AuCu2I3 (space group P3m1), -1.2% uniaxial strain along [11-20]
functional: PBE+D4
electron effective mass: 0.10 m_e

WAl4 (space group Cm), +1% uniaxial strain along [001]
functional: PBEsol
atomic volume: 16 A^3/atom

NaLaHf2O6 (space group I-42m), +1% biaxial strain in the (110) plane
functional: PBE
electron effective mass: 1.48 m_e

TiMo (space group Pm-3m), using the WMo cell parameters
functional: PBE
density of states within about 0.2 eV of the Fermi energy: 1.797 states/eV per atom
average electron speed at the Fermi level: 4.056 10⁵ m/s
direction-averaged Drude plasma frequency: 8.273 eV
⟨ρλ⟩ (orientational average): 3.731 10⁻¹⁶ Ω m²

Cd₆TeS₃Se₂ (space group Cm), (001) biaxial strain, ε = -0.5%
functional: r²SCAN
strain energy E_s: 0.287 meV/atom
mean biaxial stress (tension positive): -0.328 GPa

Ba₂ZrRuO₆ (space group Fm-3m)
functional: WC
net magnetization: 0.2 μB/atom

SnSi2O6 (space group C2), -1% uniaxial strain along [100]
functional: PBE
strain energy E_s: 0.283 meV/atom
applied uniaxial stress (σ > 0 for tension): -0.429 GPa

bct Sn (space group I4/mmm)
functional: LDA
elastic Debye temperature θ_D: 157.1 K
observed: Sn (phase not stated): Debye temperature 200 K (metallic tin)

ordered AgGa₀.₂₅Al₁.₇₅ (space group R3m)
functional: MACE-MPA-0 (machine-learned potential)
shear modulus (VRH average): 17.38 GPa
Young's modulus (Voigt–Reuss–Hill average): 48.20 GPa
elastic tensor component C11: 102.5 GPa
elastic tensor component C12: 58.09 GPa
elastic tensor component C13: 52.19 GPa
elastic tensor component C33: 107.9 GPa

ordered Cd₀.₇₅Zn₀.₂₅S (space group Cm), uniaxial strain ∥ [100]: +2.4%, transverse dimensions constant
functional: SCAN
calculated lowest direct bandgap: 1.521 eV

Ag2Ni3Sn2 (space group C2/m), -2.4% biaxial strain in the (001) plane
functional: PBEsol
a-axis lattice constant: 11.44 Å
unit-cell edge length b: 3.895 Å
cell parameter along the c axis: 5.487 Å
volumetric mass density: 9.123 g/cm³
mean distance to the closest neighbouring atom: 2.532 Å
d_min(Ni–first shell): 2.502 Å

TaPbSe₂ (space group P-6m2), -1% uniaxial strain parallel to [11-20]
functional: LDA
remark: doubtful
strain energy E_s: 0.827 meV/atom